[r²SCAN+rVV10] monoclinic As₂PbTe₄(201) surface (space group C2/m, #12): surface energy = 0.31 J/m²
[DFT-r2SCAN] C₃SiTi₄ MAX phase(0001) surface: surface energy = 2.75 J/m²
[DFT-r2SCAN] Cd2InAsS2 (space group Imm2), (132) surface: surface energy = 0.49 J/m²
[DFT-r2SCAN] γ′-Ni₃Ti(211) surface, without spin polarization: surface energy = 2.71 J/m²
[DFT-r2SCAN] rhombohedral TlScTe₂ (thallium scandium telluride) (space group R-3m, #166), (0001) surface plane: surface energy = 0.20 J/m²
[r²SCAN+rVV10] Fe(OH)F (space group R3m), (0001) surface (remark: may be polar): surface energy = 0.64 J/m²
[r²SCAN+rVV10] trigonal NaGa₃SnP₄ (sodium gallium tin phosphide) (space group P3m1, #156), (10-13) surface plane (remark: may be polar): surface energy = 1.03 J/m²
[DFT-r2SCAN] monoclinic Ba₂YAg₅S₆ (barium yttrium silver sulfide) (space group C2/m, #12), (001) surface plane (remark: may be polar): surface energy = 0.62 J/m²
[r²SCAN+rVV10] hexagonal YRu₃B₂ (yttrium ruthenium boride) (space group P6/mmm, #191), (10-11) surface plane: surface energy = 2.68 J/m²
[DFT-r2SCAN] cubic Cs₂NaIrF₆ (cesium sodium iridium fluoride) (space group Fm-3m, #225), (100) surface plane: surface energy = 0.44 J/m²
[DFT-r2SCAN] hexagonal InAl₁₁O₁₇ (indium aluminum oxide) (space group P6₃/mmc, #194), (0001) surface plane (remark: may be polar): surface energy = 1.40 J/m²
[r²SCAN+rVV10] orthorhombic BeI₂ (beryllium iodide) (space group Ibam, #72), (110) surface plane: surface energy = 0.11 J/m²
[DFT-r2SCAN] orthorhombic intermetallic Li₃Mn₃Sn₂(100) surface (space group Cmmm, #65): surface energy = 0.82 J/m²
[DFT-r2SCAN] tetragonal intermetallic ZrCr₂(103) surface (space group I4₁/amd, #141): surface energy = 1.90 J/m²
[DFT-r2SCAN] Ba6Pb10Zr5O16Se4S6 (space group I4/mmm), (001) surface: surface energy = 0.22 J/m²
[DFT-r2SCAN] triclinic AlC₄N₁₄NaOSi₆(001) surface (space group P1, #1): surface energy = 1.31 J/m²